Ti2AlN (space group P63/mmc), vacancy-mediated ruthenium diffusion, Al-site substitutional–vacancy pair, vacancy also on the Al site by PBEsol on r2SCAN geometries (remark: the same calculation in r2SCAN missed its lab check; diffusion in real samples may be far faster) => Q with thermal equilibrium vacancies (relative to bulk Al) 4.00 eV
ZrN (space group Fm-3m), vacancy-mediated silicon diffusion, N-substitutional, in a pair with V_N, rich limits at Δμ_i = 0 or zero vacancy formation energy, whichever is reached first, without other compounds by optB86b-vdW on r2SCAN geometries (remark: the same calculation in r2SCAN missed its lab check; diffusion in real samples may be far faster) => activation energy for diffusion including vacancy formation in the zirconium-rich limit 3.22 eV, activation energy for diffusion including vacancy formation in the nitrogen-rich limit 6.04 eV
Nb (space group Im-3m), vacancy-mediated molybdenum diffusion, Nb-site substitutional–vacancy pair, vacancy also on the Nb site by RPBE on r2SCAN geometries (remark: the same calculation in r2SCAN missed its lab check on differences between solutes) => intrinsic diffusion activation energy (equilibrium vacancies) 3.68 eV, diffusion activation energy at constant vacancy concentration 1.07 eV
Ti2N (space group P42/mnm), vacancy-mediated germanium diffusion, Ti-substitutional, in a pair with V_Ti, rich limits at Δμ_i = 0 or zero vacancy formation energy, whichever is reached first, without other compounds by optB86b-vdW on r2SCAN geometries (remark: the same calculation in r2SCAN missed its lab check; diffusion in real samples may be far faster) => activation energy for diffusion including vacancy formation in the titanium-rich limit 5.35 eV, activation energy for diffusion including vacancy formation in the nitrogen-rich limit 3.17 eV